Calculated properties

the (10-10) Co2Ag surface (P-3m1, no. 164) (film 9.1 angstroms in thickness) was studied in EAM (force field), where its surface energy equals 1.20 J/m2.
Within HISS, the (100) Ti6C2N surface (P4_2/mnm, no. 136) (film 7.4 angstroms in thickness) is found to have a near-Fermi-level density of states (DOS, window half-width ≈ 0.2 eV) of 0.436 states/eV per atom.
An atomically thin sheet of VPt3S2Se6 (Pm, no. 6) (1 monolayer) was studied in HSE06+D3(BJ), where its net magnetic moment μ equals 0.08 μ_B/atom.
Within r2SCAN+D3(BJ)+SOC, the (100) Ba2CdB2O6 surface (C2/m, no. 12) (film 4.2 angstroms in thickness) is found to have a surface energy of 0.99 J/m2.
the (001) MgYGe surface (I4/mmm, no. 139) (film 22.7 angstroms in thickness) was studied in HSE, where its calculated band-gap energy equals 0.00 eV.
the (10-10) La2Ir surface (P-3m1, no. 164) (film 3.6 angstroms in thickness) was studied in rev-vdW-DF2 (remark: doubtful: it includes the strain energy of another functional's geometry), where its surface energy equals 1.07 J/m2.
The (001) surface of PtPS (P213) (11.6 Å film) was studied in TM, where its calculated band-gap energy equals 0.18 eV.
Within rev-vdW-DF2, an atomically thin sheet of ordered MoSe1.75S0.25 (R3m, no. 160) (2-layer stack) (remark: doubtful) is found to have a conduction band minimum below the vacuum level of 4.14 eV.
A sheet of GaAlSeS (P3m1) (2 layers) was studied in DFT-LDA, where its m_h* (harmonic average over directions) equals 0.406 m_e.
ordered Sr0.25Ca0.75Mg0.25Zn0.75 (Fmmm, no. 69) was studied in r²SCAN, where its E_f equals -0.15 eV/atom.
the (001) Fe3Co2 surface (I4/mmm, no. 139) (film 14.1 angstroms in thickness) was studied in GGA-PBEsol, where its E_vac − E_F equals 4.05 eV.
An atomically thin sheet of Sb2SeTe2 (P-1, no. 2) (1 monolayer) was studied in HSE06+D3, where its cleaving energy equals 0.25 J/m2.
A neutral niobium-site vacancy in NbRu3Al2 (P4/mmm, no. 123) (24-atom supercell, referenced to the pure elements) was studied in r²SCAN (remark: doubtful), where its formation energy E_f equals 4.37 eV.
Aluminum-site mercury in PtPdAl (Pnma, no. 62) (1/8 substitution) was studied in GGA-PBEsol, where its substitution energy E_sub equals 2.57 eV.
Within HSE, neutral interstitial calcium in Ca2Rh3NiGa4 (P-4m2, no. 115) (30-atom supercell, referenced to the pure elements) (remark: doubtful: it includes the strain energy of another functional's geometry) is found to have a formation energy E_f of 3.32 eV.
The (100) surface of TiAl8 (I4/mmm) (8.6 Å film) was studied in DFT-LDA (remark: doubtful), where its near-Fermi-level density of states (DOS, window half-width ≈ 0.2 eV) equals 0.649 states/eV per atom.